{"formula": "spinel nickel orthogermanate", "case": "substitutional bromine on the oxygen site, 1 in 16", "xc": "WC", "total spin moment m_s of the cell [μ_B]": 15.04, "maximum spin magnetic moment on a single atom [μ_B]": 1.550}
{"formula": "cubic MgScPtAu", "sg": "F-43m, No. 216", "case": "(110) surface plane, 6.9 Å film", "xc": "HSE06", "calculated E_gap [eV]": 0.00}
{"formula": "tetragonal Au4Ag", "sg": "I4/m, No. 87", "xc": "PET-MAD-S 1.6 (machine-learned potential)", "enthalpy of formation [eV/atom]": -0.02}
{"formula": "orthorhombic AuGaSe2", "sg": "Pna21, No. 33", "xc": "HSE06", "length of lattice vector a [angstrom]": 6.802, "b [angstrom]": 8.848, "c [angstrom]": 6.795, "calculated density [g/cm3]": 6.896, "⟨d_NN⟩ [angstrom]": 2.428, "shortest interatomic distance [angstrom]": 2.417}
{"formula": "trigonal PbRuTeO6", "sg": "P312, No. 149", "case": "neutral interstitial lead, 27-atom cell", "xc": "PBE0", "calculated widest DOS gap near the Fermi level E_F [eV]": 1.848, "calculated energy gap between occupied and unoccupied states [eV]": 1.848, "total spin moment m_s of the cell [μ_B]": 4, "maximum spin magnetic moment on a single atom [μ_B]": 1.482}
{"formula": "tetragonal La2AuGe", "sg": "P4/mmm, No. 123", "xc": "BLYP", "remark": "doubtful: it includes the strain energy of another functional's geometry", "enthalpy of formation [eV/atom]": -0.73}
{"formula": "Hf2Se3", "sg": "P21/m", "case": "(110) surface, 12.7 Å film", "xc": "LDA", "remark": "doubtful: it includes the strain energy of another functional's geometry", "E_surf [J/m2]": 1.47}
{"formula": "monoclinic Sb2AsSe2", "sg": "C2/m, No. 12", "case": "substitutional bismuth on the antimony site (3-fold site), 1 in 12", "xc": "MACE-MPA-0 (machine-learned potential)", "remark": "doubtful: it includes the strain energy of another functional's geometry", "ΔE_sub [eV]": -0.15}